| compound | system | method | remark | result |
|---|---|---|---|---|
| aminated monoclinic HfO2(001), with 3.8 bridging NH2 and 3.8 bridging OH per nm² | reaction O-H* + MoF6 → O-MoF5* + HF, 1.06 nm² cell | r²SCAN+rVV10 | the slab has a lower form | length of the new Mo-O bond in the product 1.83 Å |
| clean ruthenium (0001) surface | reaction Hf(NMe2)4 → C8H23HfN4* + H* (by C-H scission; Hf(NMe2)4 = tetrakis(dimethylamido)hafnium) at a full inhibitor layer of diethyl disulfide (bound by Et2S2 → 2 C2H5S*; 2.5 per nm²), 1.57 nm² supercell | rev-vdW-DF2//r²SCAN+rVV10 | not checked against measurements; the inhibitors move aside, over an unknown barrier | transition-state energy (relative to the separated reactants) 0.69 eV; activation barrier (from the adsorbed state) 1.28 eV; shift of the transition-state energy by the inhibitor (inhibited less uninhibited surface, each at its best site) 3.53 eV; reaction energy (from the separated reactants to the adsorbed products) 0.48 eV |
| bare TiN(100) surface | reaction [C6H6N]* + Mo(MeCp)(CO)2(NO) → [C6H6N]Mo(MeCp)(CO)(NO)* + CO (Mo(MeCp)(CO)2(NO) = dicarbonyl(methylcyclopentadienyl)(nitrosyl)molybdenum) at a full inhibitor layer of aniline (bound by aniline → C6H6N* + ½ H2; 4.5 per nm²), less one molecule per cell,, supercell area 1.78 nm², p_gas = 10 Pa | transition-state theory on r²SCAN+rVV10 | not checked against measurements; from a constrained structure, not a true saddle; its electronic state is in doubt; with estimated vibrations | log10 of the net rate per site in s⁻¹, ignoring competing reactions (150 °C) -12.9; log10 of the net rate per site in s⁻¹, ignoring competing reactions (250 °C) -11.1; log10 of the net rate per site in s⁻¹, ignoring competing reactions (350 °C) -9.9 |
| clean tungsten (110) surface | reaction [C3H4F3S]* + MoCl5 → Cl* + [C3H4F3S]MoCl4 at a full inhibitor layer of CF3C2H4SH (bound by CF3C2H4SH → C3H4SF3* + ½ H2; 6.1 per nm²), supercell area 1.48 nm², p_gas = 10 Pa | transition-state theory on optB88-vdW//r²SCAN+rVV10 | not checked against measurements; from a constrained structure, not a true saddle; the top may be a constrained point on the way into the layer; with estimated vibrations | log10 of the rate constant of the reaction from the adsorbed state in s⁻¹ (400 °C) -35.1 |
| clean copper (111) surface | reaction RuO4 → RuO3* + O* at a full inhibitor layer of 1-octanethiol (bound by OctSH → C8H17S* + ½ H2; 6.1 per nm²), supercell area 1.48 nm², p_gas = 10 Pa | transition-state theory on r²SCAN+rVV10 | not checked against measurements; from a constrained structure, not a true saddle; the top may be a constrained point on the way into the layer; with estimated vibrations | Arrhenius activation energy of the reaction from the adsorbed state (250 °C) 2.02 eV; log10 of the prefactor of the reaction from the adsorbed state in s⁻¹ (250 °C) 12.1; log10 of the rate constant of the reaction from the adsorbed state in s⁻¹ (250 °C) -7.4; log10 of the reverse rate constant in s⁻¹ (250 °C) -9.0; log10 of the reaction probability per collision (250 °C) -16.9 |
| Si(110) covered by a monolayer of hydrogen (one atom bound to each uppermost Si) | reaction Si-H* + RuO4 → Si-(RuO4·H)*, 1.25 nm² supercell | rev-vdW-DF2//r²SCAN+rVV10 | not checked against measurements | reaction energy (from the separated reactants to the adsorbed products) -2.54 eV |
| amorphous WO3 surface bearing 4.1 OH groups per square nanometer, a model of the native oxide on W metal | reaction O-H* + MoO2Cl2 → O-MoO2Cl* + HCl at a full inhibitor layer of trimethoxy(propyl)silane (bound by Si(nPr)(OMe)3 + H* → SiC5H13O2* + CH4O; 2.0 per nm²), 1.46 nm² supercell | optB88-vdW//r²SCAN+rVV10 | not checked against measurements; a product has no bond to the surface, and might desorb; a surface atom is drawn up, over an unknown barrier; one patch of a glass that a learned potential made | reaction energy (from the separated reactants to the adsorbed products) 0.08 eV |
| amorphous Si3N4 with 4.3 NH2 and 4.3 NH per nm², carrying the product of N-H* + Ru(acac)2(CO)2 → N-Ru(acac)(CO)2* + Hacac | H2 adsorbed, 2.33 nm² supercell | transition-state theory on r²SCAN+rVV10 | not checked against measurements; one patch of a glass that a learned potential made; the precursor's own reaction is doubtful; the slab has a lower form | Arrhenius activation energy of molecular desorption (250 °C) 0.36 eV; log10 of the prefactor of molecular desorption in s⁻¹ (250 °C) 15.3; log10 of the rate constant of molecular desorption in s⁻¹ (150 °C) 11.1; log10 of the rate constant of molecular desorption in s⁻¹ (250 °C) 11.9; log10 of the rate constant of molecular desorption in s⁻¹ (350 °C) 12.4; log10 of the rate constant of molecular desorption in s⁻¹ (450 °C) 12.8 |